{"compound": "α-cristobalite SiO2(101) with 4.9 single Si-OH groups per nm²", "system": "reaction O-Si(nPr)Cl2* + H2O → O-SiCl2(OH)* + C3H8 (co-reactant's ligand exchange; following O-H* + Si(nPr)Cl3 → O-Si(nPr)Cl2* + HCl; the grafted Si is bonded to one O of the surface), lateral cell area of 1.63 nm²", "method": "r2SCAN+rVV10", "remark": "this method missed its lab check on barriers; a higher saddle may lie on the way", "activation energy from the adsorbed state [eV]": 2.21, "energy of the transition state above the separated reactants [eV]": 1.47, "activation energy of the reverse reaction starting from the adsorbed products [eV]": 2.73}
{"compound": "low-density a-InGaZnO4 (ρ = 4.75 g/cm³)", "system": "O atom (bonded to 1 In, 1 Ga and 1 Zn at 1.85 to 2.16 Å), quenched sample no. 2, free of defects", "method": "LAK on r2SCAN geometries", "remark": "such values missed their lab check; a learned potential made the glass", "¹⁷O quadrupole coupling constant (C_Q) [MHz]": 4.62}
{"compound": "polar dissociation of an isolated IrOCl molecule to IrO⁺ and Cl⁻ by electron impact", "method": "ωB97M-V//ωB97X-D3(BJ)", "remark": "not checked against measurements", "thermochemical threshold at 0 K [eV]": 9.77}
{"compound": "Si(100)-(2×1), with one H on each dimer atom", "system": "methylsilane adsorbed, 1.18 nm² cell", "method": "HSE06-D3(BJ)//r2SCAN+rVV10", "remark": "not checked against measurements", "adsorption energy for molecular (undissociated) adsorption, negative if favourable [eV]": -0.36}
{"compound": "gas-phase dissociation TaF4(OiPr) → TaF3(OiPr) + F", "method": "B2GP-PLYP-D3(BJ)//ωB97X-D3(BJ)", "remark": "not checked against measurements", "dissociation energy at 0 K [eV]": 6.11}
{"compound": "ZrB2 (zirconium diboride)", "space_group": "P6/mmm", "system": "vacancy-mediated zirconium self-diffusion, host-atom diffusion", "method": "r2SCAN meta-GGA", "ground-state relaxation volume [Å³]": -3.6, "relaxation volume at the saddle point [Å³]": 2.3}
{"compound": "Mo (110), bare", "system": "reaction MoO2Cl2 → MoO2Cl* + Cl* at a full inhibitor layer of 1,2,4-triazole (bound by triazole → C2H3N3*; 2.6 per nm²), cell footprint 1.54 nm², gas pressure set to 10 Pa", "method": "transition-state theory on optB88-vdW//r2SCAN+rVV10", "remark": "not checked against measurements; with estimated vibrations", "Arrhenius Ea of the reaction from the adsorbed state at 400 °C [eV]": 1.40, "lg(k/s⁻¹) for the reaction starting from the adsorbed state, 400 °C": 2.8, "log10 of the backward rate constant (s⁻¹) at 400 °C": 2.1, "log10(forward TOF / s⁻¹) at 400 °C, without the back reaction": 2.8}
{"compound": "B3 aluminum arsenide", "system": "hafnium at the aluminum position, q = +1, n_def = 1 × 10²⁰ cm⁻³, no scattering by free carriers", "method": "r2SCAN + T-matrix and Boltzmann transport", "remark": "this method missed its lab check on dopants that give free carriers; the defect's scattering is probably a little low", "average phonon-defect scattering rate at 0.5 THz [ns⁻¹]": 0.10, "average phonon-defect scattering rate at 1 THz [ns⁻¹]": 2.6, "average phonon-defect scattering rate at 1.5 THz [ns⁻¹]": 54, "average phonon-defect scattering rate at 2 THz [ns⁻¹]": 200, "average phonon-defect scattering rate at 3 THz [ns⁻¹]": 74, "average phonon-defect scattering rate at 4 THz [ns⁻¹]": 62}
{"compound": "gas-phase dissociative ionization e⁻ + InMeBr → InBr + CH3⁺ + 2 e⁻", "method": "r2SCAN-D4//ωB97X-D3(BJ)", "remark": "not checked against measurements", "thermochemical threshold at 0 K [eV]": 10.75}
{"compound": "W (tungsten)", "space_group": "Im-3m", "system": "[111] compression with full transverse and shear relaxation", "method": "r2SCAN meta-GGA", "transverse strain ε⊥ orthogonal to [1-10] and the load under an applied compressive strain of 12% [%]": 3.5, "transverse strain ε⊥ orthogonal to [1-10] and the load under an applied compressive strain of 14% [%]": 4.1, "transverse strain ε⊥ orthogonal to [1-10] and the load under an applied compressive strain of 16% [%]": 4.8}
{"compound": "amorphous In-Ga-Zn oxide (In:Ga:Zn = 4:2:3)", "system": "O atom (bonded to 2 In and 1 Ga; 1.66 Å from the defect) at interstitial H (charge +1; as a hydroxyl; nearest metals Ga at 2.4 Å, In at 2.7 Å, Ga at 2.8 Å, In at 2.8 Å and In at 2.8 Å)", "method": "LAK on r2SCAN geometries", "remark": "such values missed their lab check; a learned potential made the glass; the sign means little, as η is near 1", "¹⁷O quadrupole coupling constant (C_Q) [MHz]": 2.13}
{"compound": "HfO2 with the antipolar Pbca structure", "system": "polar-phase (011) in-plane lattice, ε∥ = +2%, this phase in its lowest-energy epitaxial orientation", "method": "GGA-PBEsol", "remark": "not checked against measurements", "shortest pseudocubic lattice parameter [Å]": 4.995, "intermediate pseudocubic lattice constant [Å]": 5.064, "max(apc, bpc, cpc) [Å]": 5.333}
{"compound": "gaseous Al(N(CH3)2)2(dmap)", "system": "10 Pa in 100 Pa of N2, dmap: 1-dimethylamino-2-propoxide", "method": "unimolecular rate theory on r2SCAN-D4//PBE0-D3(BJ)", "remark": "the same calculation in ωB97M-V missed its lab check on main-group rates", "log10 of the total rate of unimolecular breakdown in one step, in s⁻¹, at 100 °C": -9.7, "log10 of the total rate of unimolecular breakdown in one step, in s⁻¹, at 200 °C": -4.9, "log10 of the total rate of unimolecular breakdown in one step, in s⁻¹, at 300 °C": -1.8, "log10 of the total rate of unimolecular breakdown in one step, in s⁻¹, at 400 °C": 0.6, "T at which k_uni,tot = 0.01 s⁻¹ (one-step decomposition) [°C]": 290}
{"compound": "gas-phase dissociation Ti(C5Me5)(OMe)2 → Ti(C5Me5)(OMe) + OCH3", "method": "PBE0-D3(BJ)//ωB97X-D3(BJ)", "remark": "not checked against measurements", "dissociation energy at 0 K [eV]": 4.32}
{"compound": "gas-phase dissociation CuF(vtms) → CuF + SiMe3(vinyl)", "system": "vtms: vinyltrimethylsilane", "method": "ωB97M-V//ωB97X-D3(BJ)", "remark": "not checked against measurements", "dissociation energy at 0 K [eV]": 1.90}
{"compound": "non-crystalline In-Zn oxide of metal composition In:Zn = 5:1", "system": "O atom (bonded to 4 In; 2.59 Å from the defect) at interstitial H (charge -1; as H on metal; nearest metals In at 1.8 Å, In at 2.6 Å, In at 2.7 Å, In at 3.0 Å and In at 3.1 Å)", "method": "r2SCAN meta-GGA", "remark": "such values missed their lab check; a learned potential made the glass; usually not the lowest form at this charge", "¹⁷O quadrupole coupling constant (C_Q) [MHz]": -2.46, "quadrupole asymmetry parameter η": 0.74}